DFT results

| Crystal | Space group | Case | Functional | Remark | Result |
|---|---|---|---|---|---|
| TaNbW2S8 | P-6m2 | N substituting for S (site 2 of 4), 1 in 24 | r²SCAN+D3(BJ) | - | average DOS within approximately ±0.4 eV of the Fermi level 0.380 states/eV per atom |
| CoRh₂Mo | #139 | neutral V_Mo defect, 32-atom simulation cell, with respect to the elemental phases | GGA-PBEsol | - | formation energy 3.16 eV |
| Cu2AlGaSe2Te2 | C2 | - | evGW@r²SCAN | - | calculated energy gap 1.27 eV |
| MnMo11Ru4C8N8 | P3m1 | - | AM05 | - | average DOS within approximately ±0.4 eV of the Fermi level 0.563 states/eV per atom |
| Mo₅V₆Ti | - | (010) thin film, t_film ≈ 13 Å, surface ∥ parent {110}_cubic | HSE | - | calculated energy gap 0.00 eV |
| Sn₂CaO₃ | #62 | freestanding sheet, 2-layer stack | r²SCAN+D3(BJ) | - | calculated E_g (direct) 2.063 eV |
| Mg₂GaInZn₄ | #2 | - | HISS | - | calculated energy gap 0.00 eV |
| InNbTa | #107 | neutral Nb_Ta defect, 27-atom simulation cell, with respect to the elemental phases | HSE | doubtful: it includes the strain energy of another functional's geometry | formation energy -0.17 eV |
| SnRhLu(101̄0) surface | #189 | 6.5 Å thick film | r²SCAN+SOC | doubtful: it includes the strain energy of another functional's geometry | γ_surf 1.52 J m-2 |
| Mg4Zn3 | P6/mmm | In substituting for Mg (14-fold site), 1 in 24 | r²SCAN | - | average DOS within approximately ±0.4 eV of the Fermi level 0.294 states/eV per atom |
| PdPt₆V | #123 | neutral v_Pt defect (next to 8 Pt and 4 V), 32-atom simulation cell, with respect to the elemental phases | GGA-PBEsol | - | formation energy 1.49 eV |
| Rh₃ScY₂ | - | (010) thin film, t_film ≈ 14 Å, surface ∥ parent {110}_cubic | HISS+SOC | - | vacuum work function 3.39 eV |
| SrCaZn2Si2 | P-3m1 | (11-20) surface, 8.4 Å film | HISS | - | calculated E_g (direct) 1.038 eV |
| SrLaGe4 | I-4m2 | (100) surface, 9.0 Å film | GGA-PBEsol | - | average DOS within approximately ±0.2 eV of the Fermi level 0.387 states/eV per atom |
| AlNiNO(101) surface | #129 | 6.3 Å thick film | LDA | - | electron affinity (EA) 4.48 eV |
| Ag2Te2Se | C2/m | (100) surface, 10.4 Å film | mBEEF | doubtful: it includes the strain energy of another functional's geometry | γ_surf 0.32 J m-2 |
| Ta6Cr5Mn | Immm | (001) surface, 6.5 Å film | HISS | doubtful | spin polarisation of the electronic states near the Fermi level -46.70 % |
| In₂AuPd(110) surface | #225 | 11.7 Å thick film | HSE | - | calculated energy gap 0.00 eV |
| Zn₅MgSSe₅ | #8 | neutral V_Se defect (site 1 of 5), 36-atom simulation cell, with respect to the elemental phases | GGA-PBEsol | - | formation energy 3.45 eV |
| Sn₄HfSSe₉ | - | freestanding sheet | HISS | doubtful | ionization potential 6.77 eV |
| MoWNb | - | (110) thin film, t_film ≈ 8 Å, surface ∥ parent {10-10}_hex, Ta replacing the outermost W | GGA-PBEsol | - | average DOS within approximately ±0.2 eV of the Fermi level 0.968 states/eV per atom |
| La2PtGe3 | Pmm2 | Ba substituting for La (next to 10 Ge and 2 Pt), 1 in 8 | r²SCAN-L | doubtful: it includes the strain energy of another functional's geometry | substitutional energy 0.91 eV |
| Sn₂PdLa₈ | - | (001) thin film, film thickness ~13 Å, plane indexed on the ordered lattice | PBEsol+SOC | - | average DOS within approximately ±0.2 eV of the Fermi level 1.111 states/eV per atom |
| PtNi3GeSi3 | R3 | - | HSE | - | average DOS within approximately ±0.4 eV of the Fermi level 0.273 states/eV per atom |
| Al₃Ru₂ | #139 | Nb_Ru defect, 1 in every 10 substituted | GGA-PBEsol | - | average DOS within approximately ±0.4 eV of the Fermi level 0.311 states/eV per atom |
| TiSiC₂(010) surface | #26 | 11.9 Å thick film | r²SCAN | - | γ_surf 2.29 J m-2 |
| Zr6C5 | C2/m | - | r²SCAN | - | formation enthalpy -1.03 eV per atom |
| SrCuBi | R3m | Ni substituting for Cu (7-fold site), 1 in 8 | mBEEF | doubtful: it includes the strain energy of another functional's geometry | substitutional energy 0.23 eV |
| Rb2AgBiCl6 | I4/m | (100) surface, 14.6 Å film | r²SCAN | - | electron affinity (EA) 3.69 eV |
| breyite (CaSiO3) | P-1 | Ta substituting for Ca (site 2 of 3), 1 in 6 | HSE | - | calculated largest energy gap near the Fermi level 4.404 eV; calculated energy gap between occupied and unoccupied states 1.482 eV; net spin magnetization integrated over the cell 3 Bohr magnetons; largest local spin magnetic moment μ_spin 1.847 Bohr magnetons |
| M-type TaLuO₄ | - | S_O defect (3-fold site), 1 in every 16 substituted | LC-ωPBE | - | calculated largest energy gap near the Fermi level 9.830 eV; calculated energy gap between occupied and unoccupied states 9.830 eV |
| ZnCd₃S₂Te₂(112̄0) surface | #156 | 6.4 Å thick film | HSE | - | ionization potential 6.16 eV |